DFT results

RPBE//rev-vdW-DF2 gives the reaction Ni(PF3)* → Ni* + PF3* on Ni-terminated δ-Ni2Si(100) (axes b < a < c) precovered with 15.3 Si per nm² (1.05 nm² cell) an E_a from the adsorbed reactant of 1.16 eV and a reverse activation barrier from the separately adsorbed products of 0.29 eV.
optB88-vdW//rev-vdW-DF2 predicts that the dissociation of adsorbed CH3CHCH into adsorbed CH3CCH and H on Ni/Si-terminated NiSi(010) (b < a < c setting) (remark: the same calculation in rev-vdW-DF2 missed its lab check) has an E_a from the adsorbed reactant of 0.68 eV.
r²SCAN+rVV10//rev-vdW-DF2 predicts that the dissociation of adsorbed CH3OH into adsorbed CH3O and H on CO-precovered Ru(0001) (5.9 CO per nm²) (1.02 nm² cell) (remark: the same calculation in rev-vdW-DF2 missed its lab check on clean surfaces' barriers) has an E_a from the adsorbed reactant of 1.04 eV, a reverse activation barrier from the separately adsorbed products of 1.57 eV and a ΔE_TS relative to the clean surface (gas-phase reference for both) of -0.06 eV.
RPBE//rev-vdW-DF2 predicts that dissociation of Al(Me-amd)(C2H5)* into Al(C2H5)* and Me-amd* on Ni2Al3(10-11) with Al termination (Me-amd: N,N'-dimethylacetamidinate) (remark: DFT didn't follow the whole path) has an E_a from the adsorbed reactant of 0.84 eV.
r²SCAN+rVV10//rev-vdW-DF2 predicts that SiFI2* → SiFI* + I* on Si-terminated ZrSi2(021) (c < a < b) (remark: the same calculation in rev-vdW-DF2 missed its lab check) has an E_a from the adsorbed reactant of 0.41 eV.
rev-vdW-DF2 predicts that decomposition of adsorbed Ru(C2H5)Cl3 to adsorbed RuCl3 and adsorbed C2H5 on Al/Ru-terminated RuAl(110) (remark: this method missed its lab check; further bonds break past the saddle) has an E_a from the adsorbed reactant of 0.61 eV.
RPBE//rev-vdW-DF2 gives the H abstraction step Ir(N,N′-dimethylacetamidinate)(CO)2* → Ir(CH3NC(CH3)NCH2)(CO)2* + H* on iridium(111) at a CH3 precoverage of 6.2 nm⁻² (1.61 nm² cell, Me-amd: N,N'-dimethylacetamidinate) (remark: the reactant is unbound in this method, so this means little) an E_a from the adsorbed reactant of 1.26 eV.
rev-vdW-DF2 gives the reaction Rh(MeCp)(chd)* → Rh(MeCp)* + chd* on Rh(100) (chd: 1,3-cyclohexadiene) (remark: this method missed its lab check; an adsorbed state has a lower form, perhaps behind a barrier; the path may rise further; only an estimate, as no saddle converged) an E_a from the adsorbed reactant of 0.55 eV.
r²SCAN+rVV10//rev-vdW-DF2 gives the dissociation of adsorbed MoI4 into adsorbed MoI3 and I on NH-precovered Mo(110) (10.7 NH per nm²) (1.12 nm² cell) (remark: the same calculation in rev-vdW-DF2 missed its lab check on clean surfaces' barriers; the layer rearranges into a higher form than its reference, and a lower one may exist; the barrier may be far too high, as the path may not begin at the reactant's lowest pose) an E_a from the adsorbed reactant of 0.57 eV.
optB88-vdW//rev-vdW-DF2 gives the reaction C2H5* → CH3CH* + H* on Si-terminated HfSi(210) (axes b < c < a) (remark: the same calculation in rev-vdW-DF2 missed its lab check) an E_a from the adsorbed reactant of 0.80 eV.
optB88-vdW//rev-vdW-DF2 gives the surface reaction SiH3CH3* → SiH2CH3* + H* on silicon-terminated TaSi2(10-12) precovered with 7.9 CH3/nm² (1.53 nm² cell) (remark: the same calculation in rev-vdW-DF2 missed its lab check on clean surfaces' barriers; the surface itself rearranges; the layer rearranges into a lower form than its reference; an adsorbed state may be short-lived; the layer has a lower arrangement that the search missed; counts from the reactant's rearranged layer; the top may be too high, as its layer is in a higher form than the reactant's; only an estimate, as no saddle converged) an E_a from the adsorbed reactant of 0.21 eV.
rev-vdW-DF2 predicts that *CH3CH2CH2CH → *CH3CH2CH2C + *H over Pt(111) (remark: this method missed its lab check) has an E_a from the adsorbed reactant of 0.18 eV.
optB88-vdW//rev-vdW-DF2 gives *WO(C6H6) → *W(C6H6) + *O over W(110) (remark: the same calculation in rev-vdW-DF2 missed its lab check; an adsorbate's ring lies on the surface, and has nearly left its metal; the barrier may be far too high, as the path may not begin at the reactant's lowest pose) an E_a from the adsorbed reactant of 1.10 eV.
rev-vdW-DF2 gives the elementary step Al(N(CH3)2)Cl2* → Cl* + Al(N(CH3)2)Cl* on the Al termination of NiAl(100) (remark: this method missed its lab check) an E_a from the adsorbed reactant of 0.25 eV and a transition-state energy referenced to the vapor-phase reactant of -2.83 eV.
rev-vdW-DF2 gives the elementary step SiH2Cl2* → SiHCl2* + H* on CoSi2(111) (Si termination) with acac pre-adsorbed at 3.4 per nm² (1.49 nm² cell, acac: acetylacetonate) (remark: this method missed its lab check on clean surfaces' barriers; the surface itself rearranges; the layer rearranges into a lower form than its reference; an adsorbed state may be short-lived; the layer has a lower arrangement that the search missed; counts from the reactant's rearranged layer; the top may be too high, as its layer is in a higher form than the reactant's) an E_a from the adsorbed reactant of 1.02 eV.
rev-vdW-DF2 gives the reaction MoO2Br2* → MoOBr2* + O* on Si-terminated tetragonal MoSi2(112) precovered with 6.5 CH3 per nm² (1.24 nm² cell) (remark: this method missed its lab check on clean surfaces' barriers; the surface itself rearranges; the layer rearranges into a higher form than its reference, and a lower one may exist; it may split as it lands; the layer has a lower arrangement that the search missed; the saddle has no imaginary mode on a rigid slab; may include a further rebuilding of the surface) an E_a from the adsorbed reactant of 0.36 eV.